Simulation summary

Q: What does r²SCAN give for PdPtAuZn (P4/mmm) (1 + 1 superlattice)?
A: The average volume per atom is 15.3 Å3/atom.

Task: estimate the r²SCAN result for Nb2Ta2AlGa (P-6m2) (1 + 1 superlattice).
Answer: average volume per atom 16.9 Å3/atom